First-principles data

GaN, Ca-Si pair (Ca_{Ga}–Si_{Ga}), N↑ − N↓ equivalent to 1 μB at q = +1 and 0 μB at q = 0; r2SCAN meta-GGA (remark: one charge would lose its carrier to a band; this method missed its lab check); (+/0) donor level above the valence band: -0.12 eV; donor ionization energy (+/0): 2.48 eV
Ga7AlAs8 in F-43m, interstitial Ag, an ordered alloy; DD-RSH-CAM + a hydrogenic model with r2SCAN's band mass (remark: a lower state may be missing; spin-orbit coupling matters here, and is left out; less sure for a partly filled d or f shell; this method missed its lab check); (+/0) donor level above the valence band: 1.71 eV; donor ionization energy (+/0): 0.00 eV
rhombohedral LaAlO3, Si-vacancy pair (Si_{Al}–Va_{La}), most stable geometry for each charge state; HSE06 hybrid DFT (remark: its two charges lie on unlike sites or axes; not checked against measurements); (-/2-) double acceptor level above the valence band: 0.68 eV
Si, Zn-O pair (Zn_{Si}–O_{i}), N↑ − N↓ equivalent to 1 μB at q = -1 and 0 μB at q = -2; r2SCAN meta-GGA (remark: the pair isn't bound at some charges; this method missed its lab check); (-/2-) double acceptor level above the valence band: 0.73 eV; (-/2-) double acceptor level below the conduction band: 0.05 eV
alpha-BeO, Re substituting for Be; HSE06 hybrid DFT (remark: spin-orbit coupling matters here, and is left out; less sure for a partly filled d or f shell; an unsure finite-size correction; the host's gap may be too narrow); (4-/5-) transition level above the valence band: 8.75 eV; (4-/5-) transition level below the conduction band: 0.81 eV
As2Se3 in C2/m, Si interstitial; r2SCAN+rVV10 with HSE06 band edges (remark: a lower state may be missing; this method missed its lab check); (2+/0) transition level above the valence band: 0.69 eV; (2+/0) transition level below the conduction band: 0.37 eV
additional cobalt atom in the amorphous Ga2O3 matrix, most stable site in each amorphous cell, cell-averaged; PBEsol on r2SCAN geometries (remark: not checked against measurements; a learned potential made the glass; this method may prefer other sites); (3+/2+) triple donor level above the valence band: 0.53 eV
MgZnSe2 in P-4m2, Ti substituting for Mg, ordered alloy; G0W0@r2SCAN + r2SCAN+rVV10 relaxation energies (remark: less sure for a partly filled d or f shell; the host's gap may be too narrow; not converged with the cell's size; not checked against measurements); (2+/+) double donor level above the valence band: 1.22 eV
HfZrO4 in P21, Fe interstitial, ordered alloy; HSE06 hybrid DFT (remark: a lower state may be missing; less sure for a partly filled d or f shell; a charge may not be stable; the host's gap may be too narrow; this method missed its lab check); (+/0) donor level above the valence band: 4.50 eV; donor ionization energy (+/0): 1.24 eV; acceptor ionization energy (0/-): 4.68 eV; (0/-) acceptor level below the conduction band: 1.06 eV
rhombohedral Bi2Se3, Sn substituting for Bi; r2SCAN+rVV10 with HSE06 band edges (remark: spin-orbit coupling matters here, and is left out; this method missed its lab check); (+/-) transition level above the valence band: 0.47 eV; (+/-) transition level below the conduction band: 0.34 eV
beta-Si3N4, Mg-H pair (Mg_{Si}–H_{i}), most stable geometry for each charge state; r2SCAN meta-GGA (remark: the pair may not be bound; not checked against measurements); (-/3-) transition level above the valence band: 4.00 eV; pressure coefficient of ε(-1/-3) − EV: 12 meV/GPa; d(EC − ET)/dp, -1/-3 level: 3 meV/GPa
low quartz (SiO2), Ga-Li pair (Ga_{Si}–Li_{i}), most stable geometry for each charge state; HSE06 hybrid DFT (remark: not checked against measurements); (+/0) donor level above the valence band: 0.36 eV; pressure coefficient of ε(+1/0) − EV: 18 meV/GPa; d(EC − ET)/dp, +1/0 level: 87 meV/GPa
InSb, C interstitial; DD-RSH-CAM (remark: an unsure finite-size correction; a lower state may be missing; spin-orbit coupling matters here, and is left out; this method missed its lab check); (+/0) donor level above the valence band: 0.29 eV; donor ionization energy (+/0): 0.15 eV
4H-SiC in P63mc, S-vacancy pair (S_{C}–Va_{Si}), hk pair with h on the C sublattice and k on the Si sublattice, net magnetic moment 1 μB when the charge is -1 and 0 μB when it is -2; r2SCAN meta-GGA (remark: this method missed its lab check); (-/2-) double acceptor level above the valence band: 1.88 eV; (-/2-) double acceptor level below the conduction band: 0.73 eV
tetragonal rutile SnO2, Au substituting for Sn, N↑ − N↓ equivalent to 0 μB at q = +1 and 1 μB at q = 0; r2SCAN meta-GGA (remark: this method missed its lab check); (+/0) donor level above the valence band: 1.16 eV; donor ionization energy (+/0): 0.62 eV
Al7BN8 in Cm, Li on Al's site, an ordered alloy, on the 4b site with 4 N neighbours at a mean 1.90 Å; r2SCAN with HSE06 band edges + a polaron self-interaction correction (remark: a lower state may be missing; the host's gap may be too narrow); (-/2-) double acceptor level above the valence band: 1.95 eV; (-/2-) double acceptor level below the conduction band: 3.14 eV
AlN, Ca-Mg pair (Ca_{Al}–Mg_{Al}), most stable geometry for each charge state; r2SCAN meta-GGA (remark: the spin is unsure; its two charges lie on unlike sites or axes; one charge would lose its carrier to a band; not checked against measurements); (+/0) donor level above the valence band: -0.07 eV; pressure coefficient of ε(+1/0) − EV: -1 meV/GPa; d(EC − ET)/dp, +1/0 level: 43 meV/GPa
isolated Cl adatom on a freestanding 2H-phase WS2 monolayer biaxially stretched by 4%; r2SCAN+rVV10 + spin-orbit coupling (remark: such values missed their lab check); (+/0) donor level above the valence band: -0.13 eV; donor ionization energy (+/0): 1.11 eV; charge-state transition energy E(+1/0) on the absolute vacuum scale: -5.80 eV; acceptor ionization energy (0/-): 0.79 eV; (0/-) acceptor level below the conduction band: 0.19 eV; charge-state transition energy E(0/-1) on the absolute vacuum scale: -4.88 eV
additional hafnium atom in the amorphous Si3N4 matrix, most stable site in each amorphous cell, cell-averaged; r2SCAN+rVV10 on r2SCAN geometries (remark: not checked against measurements; a learned potential made the glass; the guest binds to a flaw of the glass in some cells); (4+/2+) transition level above the valence band: 0.67 eV; (2+/0) transition level above the valence band: 1.13 eV
InAl3As4 in P-43m, Pd interstitial, ordered alloy; G0W0@r2SCAN + r2SCAN relaxation energies (remark: a lower state may be missing; less sure for a partly filled d or f shell; not converged with the cell's size; not checked against measurements); (+/0) donor level above the valence band: 0.16 eV
corundum (Al2O3), Zn-H pair (Zn_{Al}–H_{i}), N↑ − N↓ equivalent to 2 μB at q = +2 and 1 μB at q = +1; r2SCAN meta-GGA (remark: it has rearranged away from the named sites; one charge would lose its carrier to a band; this method missed its lab check); (2+/+) double donor level above the valence band: -0.50 eV; (2+/+) double donor level below the conduction band: 7.65 eV
interstitial Nb impurity in hydrogenated silicon carbonitride dielectric (amorphous SiCN:H, [H] = 39 at.%), most stable site in each amorphous cell, cell-averaged; r2SCAN+rVV10 on r2SCAN geometries (remark: not checked against measurements; the glass is a bond-switching model); (2+/+) double donor level above the valence band: 0.63 eV; (+/0) donor level above the valence band: 1.40 eV
orthorhombic SrBi2Ta2O9 in Cmc21, Ir substituting for Ta; G0W0@r2SCAN + r2SCAN relaxation energies (remark: spin-orbit coupling matters here, and is left out; less sure for a partly filled d or f shell; the host's gap is unsure; not converged with the cell's size; not checked against measurements); (-/2-) double acceptor level above the valence band: 2.47 eV
β-Ga2O3 in C2/m, Ca-Mg pair (Ca_{Ga}–Mg_{Ga}), most stable geometry for each charge state; DD-r2SCAN (remark: the pair may not be bound; its two charges lie on unlike sites or axes; not checked against measurements); acceptor ionization energy (0/-): 1.42 eV; pressure coefficient of ε(0/-1) − EV: 5 meV/GPa; d(EC − ET)/dp, 0/-1 level: 40 meV/GPa
InGaZnO4 in P2/m, N-Sn pair (N_{O}–Sn_{In}), ordered cations, In site: 6 O, ⟨d⟩ = 2.19 Å, O site: 1 Ga + 3 In, ⟨d⟩ = 2.15 Å, M = 1 μB (q = +3) and 2 μB (q = +2), metastable state for q = +2; HISS (remark: it has rearranged away from the named sites; one charge is never the lowest (negative U); the pair isn't bound at some charges; this method missed its lab check); (3+/2+) triple donor level above the valence band: 3.43 eV; (3+/2+) triple donor level below the conduction band: 0.61 eV
rhombohedral BaTiO3, Fe substituting for Ti; HSE06 hybrid DFT (remark: less sure for a partly filled d or f shell; the host's gap is unsure; this method missed its lab check); (+/-) transition level above the valence band: 0.88 eV; (+/-) transition level below the conduction band: 3.28 eV; (-/2-) double acceptor level above the valence band: 2.80 eV; (-/2-) double acceptor level below the conduction band: 1.35 eV
Pb on Se's site in free-standing monolayer 2H-MoSe2; r2SCAN+rVV10 + spin-orbit coupling (remark: such values missed their lab check); (+/0) donor level above the valence band: 0.04 eV; donor ionization energy (+/0): 1.43 eV; charge-state transition energy E(+1/0) on the absolute vacuum scale: -5.44 eV; acceptor ionization energy (0/-): 1.07 eV; (0/-) acceptor level below the conduction band: 0.39 eV; charge-state transition energy E(0/-1) on the absolute vacuum scale: -4.41 eV
MgAl2O4 spinel in Fd-3m, P on Al's site; HSE06 hybrid DFT (remark: the host's gap may be too narrow); (2+/0) transition level above the valence band: 4.68 eV; (2+/0) transition level below the conduction band: 2.51 eV
HfO2 in P42/nmc, interstitial Co; r2SCAN with HSE06 band edges (remark: a lower state may be missing; less sure for a partly filled d or f shell; the host's gap may be too narrow); (2+/+) double donor level above the valence band: 2.99 eV; (2+/+) double donor level below the conduction band: 3.38 eV; (+/0) donor level above the valence band: 4.98 eV; donor ionization energy (+/0): 1.39 eV
c-BN, Bi substituting for B; r2SCAN with HSE06 band edges (remark: spin-orbit coupling matters here, and is left out; not converged with the cell's size; the host's gap may be too narrow); (+/0) donor level above the valence band: 3.97 eV; donor ionization energy (+/0): 1.82 eV
GaAl7N8 in Cm, Ar interstitial, ordered alloy; G0W0@r2SCAN + r2SCAN relaxation energies (remark: the carriers may be the host's own; a lower state may be missing; the guest may have taken a host atom's site; an unsure finite-size correction; a charge may not be stable; the host's gap may be too narrow; not converged with the cell's size; not checked against measurements); (3+/2+) triple donor level above the valence band: 0.69 eV
trigonal YOF, Rh substituting for Y; r2SCAN with HSE06 band edges (remark: less sure for a partly filled d or f shell; the host's gap may be too narrow); (2+/+) double donor level above the valence band: 1.75 eV; (2+/+) double donor level below the conduction band: 4.89 eV; (+/0) donor level above the valence band: 2.25 eV; donor ionization energy (+/0): 4.38 eV; acceptor ionization energy (0/-): 2.92 eV; (0/-) acceptor level below the conduction band: 3.72 eV